DFT results

[r²SCAN] amorphous SiO2/largely crystalline HfO2 with an oxide layer of 50% La and 50% Ta (remark: a learned potential made the glass): gate threshold voltage shift = -0.384 V, increase in stack thickness = 3.129 Å, energy per cation relative to the crystalline oxide = -0.295 eV
[r²SCAN] crystalline W3AlN4 gate electrode on Al2O3, with 4.5 O/nm² at the interface (remark: a learned potential made the glass): separated-electrode WF = 5.827 eV
[r²SCAN+rVV10 with HSE06 band edges] Ag(001) deposited on YTaO4(010): electron barrier height = 0.97 eV
[r²SCAN+rVV10] P-31c Ti6O(0001) with a Pm-3m ErMg(100) overlayer: work of separation per unit area = 2.95 J m-2, shortest distance across the interface = 2.79 Å, junction contact potential = -1.56 eV
[r²SCAN] Cu on a Ge(110) substrate: interfacial energy per unit area (γ_int) = 0.97 J m-2
[r²SCAN+rVV10] P4/mmm TiAl(101) with a R-3m B13C2(0001) overlayer: work of separation per unit area = 4.47 J m-2, shortest distance across the interface = 2.13 Å, junction contact potential = 0.88 eV
[r²SCAN with HSE06 band edges] CaGe on β-Ga2O3(001) (remark: this method failed its lab check): electron barrier height = -0.14 eV, hole barrier height = 4.33 eV
[r²SCAN] VPt3 on AlGaAs2(110): interfacial energy per unit area (γ_int) = 0.47 J m-2
[HSE] H as an interstitial at the interface of MoSi2(110) on Si(001), 1.12×10¹⁴ per cm² (remark: an idealized interface; the same calculation in r2SCAN failed its lab check): n-type Schottky barrier height = 0.79 eV, p-type SBH = 0.36 eV
[HSE06 + SOC] Ge/Ga0.625Al0.375As heterostructure, (110) orientation, at the in-plane lattice constant of Ge (remark: this method failed a lab check: barrier for electrons): barrier height for electrons going from Ge to Ga0.625Al0.375As = 0.257 eV
[r²SCAN+rVV10 with HSE06 band edges] Fm-3m Li2Te(110) on F-43m BN(110): barrier height for holes going from Li2Te to BN = 3.34 eV, barrier height for electrons going from BN to Li2Te = 0.47 eV
[r²SCAN+rVV10] 1L-PtSe2 on an AuIn2(111) electrode: rigid work of separation = 0.616 J m-2, interfacial spacing = 2.552 Å, WF of the contact = 4.221 eV, vacuum-level shift ΔE_vac upon sheet adsorption = 0.626 eV
[r²SCAN with hybrid band edges] 4H-SiC–Al0.5Mg0.5O1.07N0.12 interface (remark: a learned potential made the glass): barrier height for holes going from 4H-SiC to Al0.5Mg0.5O1.07N0.12 = 1.885 eV
[r²SCAN+rVV10] I41/a SrAu2O4(110) with a P42/mnm CrO2(101) overlayer: shortest distance across the interface = 1.62 Å, interface dipole (ID) = 1.00 eV
[HSE06 with r²SCAN's spin-orbit shift] Sb2Te2Se/HfSe2 van der Waals heterostructure: calculated band gap of HfSe2 = 1.132 eV, calculated band gap of Sb2Te2Se = 0.762 eV
[r²SCAN+rVV10] Y(0001) on VSi-ended V3Si(001) (A15 structure): interface separation energy = 3.33 J m-2, min(W_sep, 2γ_metal) = 2.42 J m-2, equilibrium contact angle = 0 degrees, interfacial separation = 2.28 Å
[r²SCAN+rVV10 with HSE06 band edges] F-43m CdTe(110) on P21/m V2O5(001): barrier height for holes going from CdTe to V2O5 = 2.44 eV, barrier height for electrons going from V2O5 to CdTe = 0.90 eV
[r²SCAN+rVV10] F-43m InP(110) with a F-43m VFeSb(110) overlayer: work of separation per unit area = 2.39 J m-2, shortest distance across the interface = 2.19 Å, interface dipole (ID) = -0.08 eV
[r²SCAN] InSb–SiO2 interface (remark: a learned potential made the glass; this method failed its lab check): insulator mass density ρ = 2.308 g/cm^3, insulator's high-frequency relative permittivity ε_∞ = 2.179
[r²SCAN with HSE06 band edges] LaSi on a Si(001) substrate, with S segregated at the interface (remark: this method failed its lab check): electron barrier height = 0.25 eV, hole barrier height = 0.86 eV
[r²SCAN+rVV10] F-43m SiGe(110) with a Fm-3m LiI(100) overlayer: work of separation per unit area = 0.32 J m-2, shortest distance across the interface = 2.64 Å, interface dipole (ID) = -1.06 eV
[r²SCAN+rVV10] F-43m BP(110) with an Im-3m Cs(110) overlayer (remark: this method failed a lab check: work of separation): work of separation per unit area = 0.91 J m-2
[r²SCAN+rVV10] Fd-3m Si(110) on P-4m2 AlInP2(112) [zincblende (110)], fit 2: work of separation per unit interface area = 2.46 J m-2, minimum film–substrate interatomic distance = 2.29 Å, interfacial dipole step Δ_dip = 0.36 eV
[r²SCAN] Ba3Mo gate electrode on ZrO2 (remark: a learned potential made the glass): separated-electrode WF = 2.303 eV
[r²SCAN+rVV10] P-1 HfZrO4(001) [baddeleyite (001)] with a P42/mcm AgTaF6(001) overlayer: work of separation per unit area = 1.72 J m-2, shortest distance across the interface = 1.89 Å, interface dipole (ID) = 0.18 eV
[r²SCAN+rVV10] 1L-WS2 with a Pnma CaZrO3(100) overlayer (remark: this method missed its lab check): out-of-plane static permittivity of the film's bulk crystal = 28.4, clamped-ion bulk permittivity of the film material in the film thickness direction = 4.32
[r²SCAN+rVV10] Fm-3m CeO2(110) with a Fd-3m SrPd2(110) overlayer (remark: this method failed a lab check: work of separation): work of separation per unit area = 1.87 J m-2
[r²SCAN+rVV10 with HSE06 band edges] P21/m Zn3Mo2O9(101)/P42/mnm MgF2(110) heterojunction: barrier height for holes going from Zn3Mo2O9 to MgF2 = 3.15 eV, barrier height for electrons going from MgF2 to Zn3Mo2O9 = -2.08 eV
[r²SCAN+rVV10] Fm-3m Rh(111) on R-3m PdCoO2(01-15): work of separation per unit area = 2.91 J m-2, shortest distance across the interface = 2.13 Å, junction contact potential = 0.79 eV
[r²SCAN with HSE06 band edges] crystalline Zr3WN4 on amorphous Al2O3 with 4.5 O/nm² between them (remark: a learned potential made the glass; doubtful): hole barrier height = 3.947 eV
[r²SCAN with HSE06 band edges] CoPt3 on a ZnO(0001) substrate (remark: this method failed its lab check): electron barrier height = 0.87 eV, hole barrier height = 1.63 eV
[r²SCAN+rVV10 with HSE06 band edges] Pnma Ni2Si(101)/P63mc InN(10-10) interface (remark: this method failed a lab check: a barrier's change between two metals on one substrate): electron barrier height = -0.69 eV, hole barrier height = 1.37 eV